DFT results

At the transition-state theory on ωB97M-V//r2SCAN+rVV10 level, the reaction C8H17S* + H* → OctSH at a full inhibitor layer of 1-octanethiol (bound by OctSH + OH* → C8H17S* + H2O; 4.2 per nm²) on amorphous HfO2 surface bearing 6.7 OH groups per nm² (1.19 nm² supercell) (remark: r2SCAN+rVV10 missed its lab check on layers' densities and losses; one patch of a glass that a learned potential made; the loss may only thin the layer) shows a log10 of the net rate per site in s⁻¹, ignoring competing reactions (150 °C) of 0.7, a log10 of the net rate per site in s⁻¹, ignoring competing reactions (250 °C) of 4.4, a log10 of the net rate per site in s⁻¹, ignoring competing reactions (350 °C) of 6.9 and a log10 of the net rate per site in s⁻¹, ignoring competing reactions (450 °C) of 8.5.